Relaxed structures from a DFT study of Y on La's site next to interstitial O in La2O3 (P-3m1)

They can include metastable forms and reference structures, such as a clean host or a free molecule. Learned potentials proposed many of the starting structures, and made any amorphous part.

A periodic cell (La47O73Y, charge +2), relaxed in HSE06:
121
Lattice="0 13.5758 0 11.757 -6.7879 0 0 -6.7879 -12.2783" pbc="T T T"
O 11.731 -11.175 -11.551
O 9.909 -8.021 -11.571
O 1.853 -1.196 -11.562
O 5.875 -7.914 -11.362
O 3.916 -4.529 -11.357
O 7.853 -4.533 -11.369
O 5.87 -1.132 -11.384
O 9.805 -1.139 -11.377
O 0 2.256 -11.367
O 3.912 2.259 -11.354
O 7.84 2.26 -11.39
O 1.948 5.666 -11.366
La 9.807 -5.719 -10.767
La 1.921 -5.63 -10.757
La 7.86 -9.05 -10.749
La 5.892 -5.656 -10.713
La 3.893 -2.254 -10.741
La 7.835 -2.261 -10.723
La 11.755 -2.264 -10.715
La 1.949 1.091 -10.731
La 5.883 1.127 -10.74
La 9.803 1.142 -10.746
La 3.916 4.534 -10.713
La 11.752 -9.05 -10.512
O 9.825 -10.149 -9.251
O 11.739 -6.856 -9.272
O 7.952 -6.841 -9.275
O 3.811 -0.084 -9.278
O 11.748 0.103 -9.251
O 3.93 -6.782 -9.18
O 1.908 -3.365 -9.249
O 5.888 -3.387 -9.207
O 9.81 -3.39 -9.166
O 7.842 0 -9.226
O 1.94 3.393 -9.176
O 5.901 3.403 -9.201
La 9.784 -7.916 -7.663
La 3.97 -4.554 -7.716
La 7.892 -4.5 -7.722
La 1.975 -1.171 -7.679
La 5.872 -1.153 -7.719
La 9.783 -1.116 -7.695
La 11.752 2.235 -7.676
La 0 2.308 -7.691
La 3.888 2.272 -7.73
La 7.778 2.269 -7.731
La 1.974 5.667 -7.688
La 5.887 5.652 -7.715
O 5.949 -5.655 -7.068
O 1.935 1.1 -7.062
O 5.83 1.112 -7.095
O 9.756 1.151 -7.052
O 11.745 -9.069 -7.049
O 9.826 -5.652 -7.018
O 3.929 -2.295 -7.038
O 7.842 -2.251 -7.036
O 11.75 -2.225 -7.044
O 3.928 4.53 -7.05
O 7.836 4.529 -7.028
O 1.984 7.931 -7.037
O 3.976 -4.561 -5.264
O 1.954 -1.194 -5.257
O 5.88 -1.126 -5.271
O 3.902 2.256 -5.306
O 7.756 2.272 -5.288
O 11.749 2.251 -5.266
O 5.874 5.686 -5.257
O 9.809 -7.915 -5.229
O 7.884 -4.499 -5.247
O 9.786 -1.111 -5.192
O 0.016 2.288 -5.192
O 1.969 5.658 -5.211
La 1.977 1.043 -4.671
La 9.711 1.206 -4.664
La 11.748 -9.098 -4.595
La 9.806 -5.674 -4.61
La 5.953 -5.635 -4.615
La 3.94 -2.295 -4.595
La 7.802 -2.247 -4.619
La 11.746 -2.238 -4.566
La 5.821 1.135 -4.619
La 3.964 4.526 -4.634
La 7.825 4.531 -4.593
La 2.008 7.955 -4.63
O 11.673 0.383 -3.268
O 2.267 3.099 -3.246
O 5.872 -3.394 -3.106
O 3.935 -0.024 -3.092
O 5.871 3.394 -3.086
O 9.757 3.403 -3.109
O 7.82 6.796 -3.099
O 1.985 10.164 -3.088
O -0.001 0.028 -3.01
O 7.832 -0.016 -3.011
O 9.862 -3.353 -2.907
O 3.817 6.731 -2.928
O 1.397 3.915 -2.439
O 0.148 6.059 -2.38
La 11.707 -4.721 -1.636
La 7.835 -4.529 -1.55
La 9.582 -1.082 -1.647
La 5.902 5.661 -1.552
La 1.964 -1.149 -1.545
La 5.828 -1.12 -1.543
La 3.95 2.247 -1.493
La 7.822 2.276 -1.546
La 9.782 5.613 -1.548
Y 2.277 5.839 -1.469
La 0.007 9.062 -1.499
La 3.934 9.075 -1.54
O 9.761 -5.714 -0.895
O 3.907 -2.261 -0.868
O 7.76 -2.273 -0.891
O 1.966 1.101 -0.89
O 5.883 1.13 -0.865
O 9.775 1.148 -0.907
O 3.946 4.538 -0.894
O 7.833 4.521 -0.882
O 1.994 7.935 -0.883
O 5.877 7.922 -0.895
O 0 11.304 -0.892

A periodic cell (La47O73Y, charge +2), relaxed in HSE06:
121
Lattice="0 13.5758 0 11.757 -6.7879 0 0 -6.7879 -12.2783" pbc="T T T"
O 11.741 -11.145 -11.566
O 9.899 -8.007 -11.552
O 1.886 -1.166 -11.522
O 5.875 -7.905 -11.357
O 3.911 -4.526 -11.361
O 7.834 -4.516 -11.357
O 5.877 -1.126 -11.379
O 9.822 -1.129 -11.38
O 0.003 2.224 -11.362
O 7.861 2.264 -11.39
O 1.932 5.67 -11.367
O 3.957 2.287 -11.323
La 9.786 -5.711 -10.762
La 1.915 -5.62 -10.756
La 9.827 1.157 -10.754
La 7.858 -9.042 -10.74
La 5.883 -5.649 -10.707
La 3.906 -2.255 -10.725
La 7.844 -2.25 -10.719
La 11.754 -2.289 -10.727
La 1.988 1.121 -10.703
La 5.906 1.133 -10.729
La 3.916 4.554 -10.704
La 0.002 -2.239 -10.518
O 7.942 -6.836 -9.267
O 3.839 -0.071 -9.252
O 9.847 -10.144 -9.238
O 11.738 -6.866 -9.225
O 3.917 -6.779 -9.183
O 1.902 -3.364 -9.241
O 5.863 -3.38 -9.205
O 9.805 -3.403 -9.187
O 7.853 0.009 -9.219
O 11.747 0.134 -9.246
O 1.942 3.382 -9.192
O 5.929 3.419 -9.181
La 9.796 -7.922 -7.653
La 3.965 -4.551 -7.709
La 7.885 -4.503 -7.72
La 11.751 -4.499 -7.699
La 1.964 -1.167 -7.663
La 5.857 -1.145 -7.713
La 9.77 -1.102 -7.706
La 11.752 2.231 -7.663
La 3.894 2.275 -7.714
La 7.786 2.274 -7.717
La 5.892 5.648 -7.704
La 1.972 5.674 -7.692
O 5.945 -5.655 -7.063
O 11.742 -2.233 -7.065
O 1.941 1.106 -7.052
O 5.832 1.123 -7.077
O 11.75 -9.084 -7.01
O 9.815 -5.656 -7.015
O 3.917 -2.293 -7.026
O 7.832 -2.251 -7.049
O 9.756 1.157 -7.034
O 3.923 4.534 -7.047
O 7.843 4.533 -7.011
O 1.986 7.93 -7.023
O 3.974 -4.564 -5.259
O 5.87 -1.123 -5.271
O 3.892 2.27 -5.28
O 7.764 2.268 -5.272
O 9.818 -7.917 -5.216
O 7.882 -4.497 -5.245
O 1.947 -1.18 -5.239
O 9.774 -1.109 -5.233
O 11.752 2.211 -5.227
O 0.002 2.279 -5.213
O 1.953 5.656 -5.231
O 5.865 5.682 -5.247
La 1.968 1.054 -4.655
La 11.75 -9.119 -4.572
La 9.799 -5.682 -4.608
La 5.953 -5.637 -4.61
La 3.929 -2.294 -4.588
La 7.795 -2.242 -4.627
La 11.72 -2.246 -4.62
La 5.82 1.136 -4.61
La 9.704 1.198 -4.637
La 3.948 4.537 -4.623
La 7.831 4.531 -4.583
La 2.022 7.948 -4.616
O 11.644 0.16 -3.191
O 2.16 3.15 -3.206
O 5.875 -3.386 -3.1
O 3.931 -0.005 -3.086
O 5.862 3.403 -3.071
O 9.743 3.397 -3.129
O 7.823 6.801 -3.102
O 2.002 10.147 -3.107
O 0.011 0.038 -3
O 7.821 -0.014 -3.032
O 9.865 -3.313 -2.921
O 3.818 6.739 -2.936
O 1.315 4.074 -2.479
O 0.124 6.318 -1.909
La 11.728 -4.673 -1.648
La 9.573 -1.077 -1.645
La 7.848 -4.524 -1.547
La 1.949 -1.146 -1.538
La 5.829 -1.11 -1.538
La 3.95 2.251 -1.495
La 7.809 2.296 -1.542
La 9.806 5.616 -1.545
La 5.911 5.664 -1.546
La 0.02 8.974 -1.485
La 3.969 9.105 -1.531
Y 2.307 5.881 -1.425
O 9.79 -5.697 -0.912
O 7.753 -2.272 -0.88
O 3.903 -2.237 -0.861
O 1.962 1.112 -0.892
O 5.877 1.136 -0.862
O 9.728 1.175 -0.901
O 3.95 4.535 -0.884
O 7.845 4.539 -0.879
O 5.897 7.924 -0.89
O 0.002 11.255 -0.902
O 2.076 7.989 -0.832

A periodic cell (La47O73Y), relaxed in HSE06:
121
Lattice="0 13.5758 0 11.757 -6.7879 0 0 -6.7879 -12.2783" pbc="T T T"
O 1.886 5.676 -11.527
O 5.839 -7.919 -11.381
O 9.793 -7.922 -11.371
O 3.78 -4.612 -11.36
O 0.064 -4.54 -11.4
O 7.828 -4.529 -11.377
O 5.864 -1.157 -11.388
O 1.964 -1.144 -11.399
O 9.788 -1.12 -11.38
O 3.918 2.213 -11.438
O 0.001 2.257 -11.392
O 7.839 2.255 -11.376
Y 1.869 -5.731 -10.967
La 5.866 -5.634 -10.757
La 11.756 -2.254 -10.757
La 3.872 4.463 -10.825
La 7.816 -9.053 -10.717
La 9.799 -5.659 -10.725
La 0.004 -2.273 -10.732
La 3.89 -2.319 -10.72
La 7.834 -2.262 -10.729
La 1.954 1.111 -10.739
La 5.88 1.106 -10.739
La 9.831 1.147 -10.728
O 3.296 -6.994 -9.645
O 1.976 3.403 -9.266
O 0.072 6.832 -9.294
O 9.839 -10.195 -9.243
O 7.844 -6.809 -9.178
O 5.83 -3.394 -9.216
O 9.794 -3.391 -9.21
O 0.013 0.004 -9.212
O 3.92 0.005 -9.208
O 7.826 -0.016 -9.197
O 5.888 3.372 -9.215
O 1.97 -3.297 -9.13
O 4.39 -6.521 -8.856
La 9.828 -7.924 -7.695
La 7.844 -4.535 -7.677
La 1.964 -1.117 -7.689
La 5.881 -1.106 -7.687
La 9.778 -1.144 -7.705
La 7.862 2.234 -7.701
La 0 2.269 -7.703
La 3.935 2.291 -7.707
La 1.936 5.672 -7.686
La 0.057 9.051 -7.737
La 3.933 -4.437 -7.612
La 5.979 5.635 -7.603
O 11.755 -2.25 -7.055
O 9.831 1.117 -7.074
O 9.812 -5.66 -7.039
O 0.011 -2.263 -7.026
O 7.829 -2.266 -7.04
O 3.932 -2.195 -6.969
O 5.881 1.145 -7.033
O 1.964 1.164 -7.04
O 7.908 4.479 -7.009
O 3.937 4.559 -7.049
O 1.995 7.929 -7.007
O 5.925 -5.632 -6.942
O 9.793 -1.137 -5.271
O 7.854 2.232 -5.259
O 0.001 2.28 -5.255
O 3.924 2.286 -5.258
O 0.011 9.042 -5.269
O 9.811 -7.919 -5.249
O 3.933 -4.493 -5.181
O 7.872 -4.516 -5.228
O 1.952 -1.112 -5.218
O 5.896 -1.113 -5.23
O 5.922 5.641 -5.204
O 1.956 5.656 -5.226
La 9.814 -5.668 -4.589
La 5.915 -5.647 -4.564
La 0.003 -2.279 -4.602
La 7.84 -2.26 -4.582
La 3.93 -2.22 -4.558
La 11.749 -2.249 -4.592
La 5.88 1.148 -4.588
La 9.82 1.124 -4.612
La 1.963 1.156 -4.609
La 3.926 4.538 -4.594
La 7.884 4.488 -4.564
La 1.96 7.927 -4.584
O 11.726 -6.772 -3.07
O 5.926 -3.385 -3.061
O 3.926 0.02 -3.081
O 11.73 -0.003 -3.086
O 1.959 3.388 -3.066
O 5.895 3.371 -3.071
O 9.771 3.366 -3.105
O 3.924 6.759 -3.051
O 7.883 6.792 -3.055
O 1.917 10.169 -3.074
O 9.81 -3.372 -3.048
O 7.84 -0.01 -3.037
La 11.742 -4.509 -1.583
La 1.915 -1.157 -1.618
La 5.88 -1.133 -1.551
La 3.89 2.236 -1.559
La 11.747 2.247 -1.559
La 7.836 2.251 -1.557
La 1.965 5.636 -1.554
La 9.781 5.679 -1.552
La 3.918 9.008 -1.586
La 7.84 -4.521 -1.54
La 9.786 -1.131 -1.541
La 5.871 5.629 -1.548
O 3.903 -2.294 -0.953
O 9.808 -5.639 -0.874
O 7.825 -2.259 -0.866
O 11.753 -2.258 -0.891
O 1.922 1.11 -0.933
O 5.862 1.141 -0.893
O 9.789 1.129 -0.878
O 3.919 4.482 -0.885
O 7.839 4.516 -0.893
O 11.713 4.504 -0.93
O 1.951 7.9 -0.916
O 5.889 7.898 -0.911

A periodic cell (La47O73Y, charge -2), relaxed in HSE06:
121
Lattice="0 13.5758 0 11.757 -6.7879 0 0 -6.7879 -12.2783" pbc="T T T"
O 3.245 -7.545 -12.125
O 3.911 2.464 -11.526
O 5.924 -7.987 -11.369
O 9.811 -7.937 -11.374
O 0.028 -4.57 -11.387
O 3.914 -4.491 -11.416
O 7.878 -4.511 -11.399
O 1.962 -1.163 -11.403
O 9.795 -1.165 -11.381
O 5.878 -1.106 -11.408
O 7.796 2.271 -11.4
O 11.742 -4.516 -11.349
La 2.068 -5.791 -10.853
La 5.828 1.184 -10.765
La 7.847 -9.071 -10.728
La 5.874 -5.663 -10.747
La 9.808 -5.676 -10.728
La 0.042 -2.305 -10.731
La 3.92 -2.261 -10.727
La 7.81 -2.254 -10.737
La 1.989 1.135 -10.738
La 9.772 1.127 -10.723
La 11.682 -2.3 -10.56
La 3.875 4.628 -10.462
O 1.819 5.647 -9.828
O 5.897 -3.374 -9.26
O 3.939 0.08 -9.273
O 9.787 -10.204 -9.193
O 7.86 -6.775 -9.198
O 4.281 -6.572 -9.178
O 9.815 -3.389 -9.227
O 1.998 -3.344 -9.208
O 0.048 -0.041 -9.2
O 7.774 0.008 -9.196
O 5.885 3.349 -9.176
O 11.253 0.192 -9.093
O 1.982 2.916 -9.14
La 9.814 -7.944 -7.707
La 3.928 -4.547 -7.717
La 7.894 -4.526 -7.714
La 1.962 -1.185 -7.668
La 5.895 -1.119 -7.683
La 9.778 -1.078 -7.675
La 0.082 2.218 -7.688
La 11.686 2.2 -7.746
La 3.885 2.259 -7.698
La 7.787 2.278 -7.66
La 5.887 5.73 -7.693
Y 1.914 5.688 -7.608
O 3.807 4.626 -7.228
O 9.856 -5.694 -7.073
O 3.947 -2.26 -7.07
O 0.08 4.56 -7.143
O 1.945 7.835 -7.145
O 5.931 -5.598 -6.988
O 0.016 -2.28 -7.039
O 7.812 -2.269 -7.035
O 5.868 1.118 -6.98
O 7.831 4.54 -7.033
O 1.985 1.038 -6.926
O 9.679 1.153 -6.929
O 9.79 -7.947 -5.28
O 7.951 -4.554 -5.338
O 11.706 2.204 -5.344
O 3.912 2.363 -5.302
O 1.941 5.671 -5.281
O 5.85 5.65 -5.287
O 3.893 -4.535 -5.22
O 5.88 -1.135 -5.191
O 9.822 -1.139 -5.246
O 0.02 2.283 -5.25
O 7.816 2.313 -5.161
O 2 -1.182 -5.129
La 11.753 -9.117 -4.603
La 9.839 -5.7 -4.612
La 5.954 -5.623 -4.607
La 7.851 -2.316 -4.581
La 9.771 1.113 -4.569
La 1.999 1.151 -4.579
La 5.845 1.157 -4.562
La 0.018 4.537 -4.606
La 3.882 4.576 -4.614
La 7.815 4.572 -4.589
La 1.892 7.93 -4.615
La 3.974 -2.298 -4.55
O 6.215 -3.615 -3.247
O 3.922 0.316 -3.152
O 1.634 9.974 -3.15
O 11.692 -6.822 -3.092
O 9.797 -3.385 -3.063
O 11.753 -0.029 -3.1
O 1.971 3.503 -3.124
O 5.847 3.453 -3.053
O 7.833 6.778 -3.144
O 7.849 0.016 -3.032
O 9.91 3.442 -2.984
O 3.888 6.769 -3.047
O 3.993 -2.374 -2.081
La 2.059 -1.063 -1.737
La 7.832 -4.527 -1.579
La 11.699 -4.509 -1.558
La 3.917 2.281 -1.56
La 1.948 5.643 -1.561
La 5.879 5.64 -1.561
La 3.895 8.951 -1.636
La 5.832 -1.093 -1.47
La 9.782 -1.128 -1.549
La 7.865 2.269 -1.548
La 9.891 5.634 -1.509
La 0.023 9.115 -1.51
O 1.874 1.215 -1.027
O 9.783 -5.687 -0.914
O 7.822 -2.255 -0.903
O 11.74 -2.265 -0.885
O 9.806 1.125 -0.887
O 5.91 1.16 -0.906
O 7.86 4.537 -0.912
O 3.922 4.551 -0.888
O 1.947 7.902 -0.899
O 5.86 7.911 -0.919
O 0.202 11.431 -0.701

A periodic cell (La47O73Y, charge +2), relaxed in DD-r2SCAN (22.5% exact exchange):
121
Lattice="0 13.59 0 11.7693 -6.795 0 0 -6.795 -12.2225" pbc="T T T"
O 11.743 -11.179 -11.488
O 9.924 -8.028 -11.507
O 1.857 -1.193 -11.491
O 5.882 -7.921 -11.302
O 3.919 -4.532 -11.298
O 7.858 -4.536 -11.309
O 5.876 -1.131 -11.323
O 9.813 -1.134 -11.316
O -0.001 2.26 -11.308
O 3.915 2.264 -11.293
O 7.847 2.266 -11.332
O 1.947 5.673 -11.306
La 7.867 -9.057 -10.691
La 5.895 -5.661 -10.653
La 9.816 -5.716 -10.704
La 1.926 -5.636 -10.694
La 3.903 -2.258 -10.678
La 7.844 -2.262 -10.662
La 11.764 -2.265 -10.654
La 1.95 1.103 -10.667
La 5.887 1.131 -10.678
La 9.811 1.147 -10.687
La 3.918 4.541 -10.652
La 11.764 -9.056 -10.454
O 9.826 -10.162 -9.199
O 7.949 -6.841 -9.221
O 11.748 -6.849 -9.214
O 1.92 -3.376 -9.193
O 5.887 -3.389 -9.166
O 3.829 -0.074 -9.223
O 7.85 0.005 -9.179
O 11.759 0.097 -9.198
O 5.905 3.41 -9.157
O 3.923 -6.785 -9.141
O 9.816 -3.401 -9.131
O 1.941 3.392 -9.137
La 3.963 -4.555 -7.68
La 7.891 -4.508 -7.685
La 11.766 -4.492 -7.655
La 5.876 -1.148 -7.684
La 9.793 -1.116 -7.66
La 3.893 2.274 -7.693
La 7.788 2.276 -7.697
La 1.97 5.673 -7.652
La 5.889 5.66 -7.679
La 9.791 -7.921 -7.624
La 1.976 -1.17 -7.643
La 11.762 2.237 -7.636
O 5.838 1.117 -7.058
O 11.755 -9.077 -7.019
O 5.945 -5.66 -7.033
O 9.829 -5.656 -6.98
O 3.932 -2.294 -7.003
O 7.848 -2.255 -7.005
O 11.759 -2.232 -7.012
O 1.938 1.1 -7.03
O 9.764 1.152 -7.018
O 3.928 4.537 -7.017
O 7.84 4.539 -6.993
O 1.981 7.936 -6.997
O 3.902 2.261 -5.269
O 7.763 2.281 -5.255
O 9.816 -7.922 -5.193
O 3.971 -4.563 -5.226
O 7.883 -4.505 -5.21
O 1.954 -1.198 -5.226
O 5.884 -1.126 -5.237
O 9.793 -1.112 -5.162
O 0.012 2.287 -5.159
O 11.758 2.252 -5.228
O 1.965 5.663 -5.175
O 5.874 5.691 -5.221
La 11.758 -9.105 -4.559
La 9.811 -5.676 -4.574
La 5.947 -5.642 -4.579
La 3.942 -2.294 -4.563
La 7.81 -2.249 -4.588
La 1.976 1.04 -4.637
La 5.828 1.138 -4.586
La 9.714 1.208 -4.63
La 3.962 4.532 -4.598
La 7.829 4.539 -4.561
La 2.005 7.961 -4.591
La 11.755 -2.242 -4.533
O 11.663 0.363 -3.245
O 2.24 3.098 -3.226
O 5.875 -3.395 -3.079
O 3.93 -0.02 -3.072
O 5.872 3.399 -3.064
O 9.768 3.404 -3.085
O 7.828 6.802 -3.074
O 1.979 10.176 -3.063
O 0.003 0.019 -2.998
O 7.835 -0.005 -3.003
O 9.873 -3.353 -2.903
O 3.825 6.743 -2.918
O 1.403 3.933 -2.404
O 0.159 6.066 -2.341
La 11.725 -4.719 -1.629
La 9.6 -1.078 -1.64
La 7.841 -4.531 -1.544
La 1.963 -1.149 -1.538
La 5.834 -1.12 -1.536
La 3.951 2.252 -1.488
La 7.828 2.28 -1.539
La 9.791 5.623 -1.542
La 5.911 5.668 -1.545
La 0.005 9.073 -1.494
La 3.938 9.09 -1.532
Y 2.284 5.851 -1.449
O 9.775 -5.712 -0.894
O 3.91 -2.26 -0.862
O 7.773 -2.27 -0.89
O 1.965 1.105 -0.884
O 5.885 1.132 -0.861
O 9.782 1.15 -0.901
O 3.951 4.546 -0.889
O 7.841 4.527 -0.876
O 11.765 4.521 -0.885
O 1.997 7.946 -0.878
O 5.882 7.932 -0.89

A periodic cell (La47O73Y), relaxed in DD-r2SCAN (22.5% exact exchange):
121
Lattice="0 13.59 0 11.7693 -6.795 0 0 -6.795 -12.2225" pbc="T T T"
O 1.884 5.695 -11.47
O 3.917 2.222 -11.379
O 5.839 -7.923 -11.325
O 9.798 -7.924 -11.314
O 3.781 -4.612 -11.304
O 0.05 -4.538 -11.349
O 7.829 -4.531 -11.319
O 11.767 -4.529 -11.333
O 5.865 -1.155 -11.332
O 1.96 -1.142 -11.341
O 9.795 -1.117 -11.32
O 7.84 2.262 -11.321
Y 1.859 -5.717 -10.903
La 3.872 4.476 -10.767
La 7.82 -9.056 -10.662
La 11.767 -9.067 -10.678
La 9.804 -5.659 -10.669
La 5.864 -5.639 -10.7
La 3.888 -2.319 -10.668
La 7.838 -2.261 -10.673
La 1.952 1.116 -10.685
La 5.88 1.111 -10.685
La 9.831 1.153 -10.674
La 0 4.547 -10.702
O 3.295 -6.985 -9.611
O 0.081 6.855 -9.254
O 9.836 -10.199 -9.2
O 5.834 -3.399 -9.171
O 9.799 -3.391 -9.168
O 0.01 0.007 -9.169
O 3.916 0.006 -9.166
O 7.83 -0.011 -9.16
O 1.975 3.417 -9.221
O 5.888 3.384 -9.169
O 7.842 -6.812 -9.138
O 1.962 -3.334 -9.108
O 4.384 -6.539 -8.802
La 9.835 -7.93 -7.665
La 11.762 -4.517 -7.675
La 1.959 -1.11 -7.659
La 5.879 -1.105 -7.658
La 9.783 -1.143 -7.677
La 7.866 2.24 -7.672
La 3.934 2.297 -7.677
La 1.939 5.683 -7.655
La 0.055 9.059 -7.707
La 7.842 -4.537 -7.649
La 3.928 -4.443 -7.583
La 5.983 5.638 -7.571
O 9.815 -5.663 -7.014
O 0.009 -2.264 -7.002
O 7.832 -2.264 -7.014
O 11.763 -2.246 -7.03
O 5.882 1.149 -7.006
O 9.836 1.119 -7.048
O 1.959 1.167 -7.013
O 7.915 4.486 -6.977
O 3.937 4.565 -7.018
O 1.993 7.939 -6.971
O 5.924 -5.637 -6.912
O 3.926 -2.197 -6.945
O 9.819 -7.924 -5.221
O 3.932 -4.494 -5.151
O 7.873 -4.517 -5.201
O 11.764 -4.508 -5.229
O 1.949 -1.109 -5.192
O 5.893 -1.112 -5.203
O 9.797 -1.135 -5.245
O 7.857 2.238 -5.229
O 3.922 2.289 -5.23
O 5.924 5.647 -5.172
O 1.953 5.664 -5.196
O 0.005 9.055 -5.238
La 11.768 -9.073 -4.575
La 9.817 -5.669 -4.565
La 7.843 -2.259 -4.557
La 11.756 -2.248 -4.567
La 9.824 1.127 -4.586
La 1.957 1.161 -4.58
La 5.882 1.152 -4.562
La 3.925 4.544 -4.565
La 1.957 7.938 -4.553
La 5.913 -5.652 -4.536
La 3.926 -2.221 -4.53
La 7.888 4.498 -4.536
O 11.736 -6.774 -3.057
O 3.922 0.025 -3.063
O 11.737 -0.001 -3.07
O 1.955 3.396 -3.055
O 5.895 3.378 -3.055
O 9.783 3.376 -3.085
O 1.918 10.184 -3.061
O 5.922 -3.383 -3.045
O 9.809 -3.373 -3.038
O 7.845 -0.004 -3.028
O 3.923 6.77 -3.039
O 7.882 6.8 -3.043
La 11.747 -4.509 -1.581
La 1.915 -1.146 -1.612
La 3.889 2.242 -1.555
La 7.839 2.257 -1.553
La 11.754 2.257 -1.556
La 1.96 5.647 -1.553
La 3.917 9.025 -1.584
La 7.842 -4.521 -1.539
La 5.88 -1.131 -1.549
La 9.792 -1.126 -1.539
La 5.873 5.639 -1.547
La 9.788 5.687 -1.549
O 3.902 -2.29 -0.951
O 9.809 -5.643 -0.876
O 7.828 -2.256 -0.867
O 11.759 -2.256 -0.892
O 1.917 1.124 -0.929
O 5.864 1.145 -0.893
O 9.795 1.136 -0.876
O 3.917 4.493 -0.885
O 7.843 4.525 -0.892
O 11.723 4.515 -0.928
O 1.948 7.913 -0.916
O 5.889 7.91 -0.912

A periodic cell (La47O73Y, charge -2), relaxed in DD-r2SCAN (22.5% exact exchange):
121
Lattice="0 13.59 0 11.7693 -6.795 0 0 -6.795 -12.2225" pbc="T T T"
O 3.296 -7.505 -12.083
O 3.902 2.469 -11.47
O 3.906 -4.484 -11.353
O 5.928 -7.991 -11.293
O 9.809 -7.936 -11.313
O 0.01 -4.563 -11.331
O 7.869 -4.51 -11.339
O 11.739 -4.514 -11.291
O 1.95 -1.159 -11.34
O 9.79 -1.161 -11.322
O 5.871 -1.102 -11.343
O 7.789 2.277 -11.343
La 2.054 -5.781 -10.783
La 7.848 -9.077 -10.666
La 5.863 -5.665 -10.692
La 9.802 -5.673 -10.668
La 0.025 -2.301 -10.673
La 3.911 -2.257 -10.667
La 7.808 -2.252 -10.677
La 1.975 1.143 -10.684
La 9.769 1.134 -10.67
La 5.821 1.192 -10.709
La 11.686 -2.291 -10.497
La 3.869 4.643 -10.42
O 1.819 5.659 -9.803
O 9.785 -10.211 -9.155
O 1.981 -3.369 -9.167
O 5.888 -3.378 -9.205
O 9.803 -3.388 -9.174
O 0.035 -0.023 -9.155
O 7.779 0.018 -9.153
O 3.922 0.084 -9.218
O 7.855 -6.776 -9.149
O 4.253 -6.578 -9.126
O 11.282 0.184 -9.06
O 1.967 2.948 -9.099
O 5.875 3.358 -9.128
La 9.81 -7.943 -7.675
La 3.918 -4.548 -7.681
La 7.882 -4.523 -7.679
La 0.063 2.229 -7.655
La 11.696 2.21 -7.717
La 3.878 2.27 -7.661
La 5.881 5.736 -7.661
La 1.954 -1.169 -7.635
La 5.884 -1.115 -7.649
La 9.774 -1.075 -7.642
La 7.786 2.282 -7.628
Y 1.906 5.698 -7.579
O 3.799 4.636 -7.187
O 0.067 4.573 -7.116
O 1.934 7.842 -7.109
O 9.847 -5.691 -7.038
O 5.922 -5.604 -6.953
O 0.005 -2.273 -7.016
O 3.934 -2.257 -7.04
O 7.806 -2.261 -7.002
O 7.83 4.549 -7.004
O 1.971 1.052 -6.894
O 5.861 1.126 -6.95
O 9.685 1.16 -6.904
O 9.789 -7.947 -5.251
O 7.938 -4.549 -5.299
O 11.71 2.217 -5.316
O 3.904 2.366 -5.265
O 1.929 5.677 -5.253
O 5.848 5.658 -5.254
O 3.883 -4.535 -5.188
O 5.87 -1.131 -5.168
O 9.818 -1.133 -5.215
O 0.003 2.293 -5.218
O 1.989 -1.172 -5.106
O 7.815 2.318 -5.135
La 11.756 -9.115 -4.58
La 9.83 -5.696 -4.581
La 5.94 -5.627 -4.577
La 0.002 4.548 -4.579
La 3.875 4.585 -4.587
La 7.817 4.578 -4.558
La 1.882 7.94 -4.589
La 3.963 -2.294 -4.517
La 7.841 -2.303 -4.549
La 9.773 1.124 -4.54
La 1.983 1.159 -4.545
La 5.842 1.16 -4.53
O 6.179 -3.599 -3.221
O 11.697 -6.821 -3.079
O 11.753 -0.013 -3.083
O 3.918 0.296 -3.13
O 1.954 3.502 -3.102
O 7.835 6.79 -3.118
O 1.636 10.002 -3.132
O 9.789 -3.38 -3.047
O 7.842 0.02 -3.027
O 5.848 3.455 -3.035
O 9.904 3.452 -2.976
O 3.882 6.774 -3.042
O 3.972 -2.379 -2.044
La 2.05 -1.058 -1.723
La 7.825 -4.524 -1.571
La 11.699 -4.505 -1.557
La 5.874 5.649 -1.556
La 1.935 5.652 -1.554
La 3.886 8.965 -1.637
La 5.804 -1.091 -1.453
La 9.773 -1.122 -1.543
La 3.905 2.282 -1.547
La 7.856 2.278 -1.546
La 9.887 5.648 -1.503
La 0.009 9.13 -1.501
O 1.857 1.223 -1.021
O 9.779 -5.686 -0.912
O 7.815 -2.25 -0.897
O 11.737 -2.258 -0.883
O 9.802 1.134 -0.886
O 5.904 1.168 -0.902
O 7.856 4.547 -0.908
O 3.913 4.56 -0.885
O 1.933 7.913 -0.898
O 5.853 7.921 -0.917
O 0.195 11.452 -0.69
